First-principles data

monoclinic InGeS3 [C2/m, #12] (-2% equibiaxial strain in (001)) was studied in r²SCAN+D3(BJ) (remark: without LO-TO splitting), where its top optical phonon equals 439 cm⁻¹. Within SG4, orthorhombic AlTaO4 (aluminium tantalate) [Cmmm, #65] (remark: without LO-TO splitting) is found to have a top optical phonon of 841 cm⁻¹. trigonal Al3P2Sb [P3m1, #156] (uniaxially strained by -2.4% along [11-20]) was studied in r2SCAN meta-GGA (remark: without LO-TO splitting), where its top optical phonon equals 445 cm⁻¹. orthorhombic InAlBSb3 [Pmn2_1, #31] was studied in r2SCAN meta-GGA (remark: without LO-TO splitting), where its top optical phonon equals 524 cm⁻¹. Within DFT (PBEsol), tetragonal Mo2Ru [I4/mmm, #139] (remark: without LO-TO splitting) is found to have a top optical phonon of 245 cm⁻¹. Within HSE06 hybrid DFT, tetragonal Ag2LuGaSe4 [I-4, #82] (remark: without LO-TO splitting) is found to have a top optical phonon of 237 cm⁻¹. monoclinic MgAu2SiSSe3 [Cm, #8] was studied in r2SCAN meta-GGA (remark: without LO-TO splitting), where its top optical phonon equals 437 cm⁻¹. tetragonal LiCuIn2Te4 [I-42m, #121] was studied in r2SCAN meta-GGA (remark: without LO-TO splitting), where its top optical phonon equals 336 cm⁻¹.